The reaction Hf(acnac)2* + 2 F* → Hf vacancy + HfF2(acnac)2(g) (acnac = 4-iminopent-2-en-2-olate) at a top Hf atom (originally bonded to 6 F; already out on the surface, 6.3 Å from its lattice site) on fluorinated monoclinic HfO2(-111), with 18.3 F per nm² (in a rebuilt form of the surface, 1.31 nm² cell) was studied in r²SCAN+rVV10 (remark: not checked against measurements; the surface has many rebuilt forms, and lower ones may exist; the surface is metastable, as it has a lower form), where its ΔE_des of the etch product equals 4.00 eV.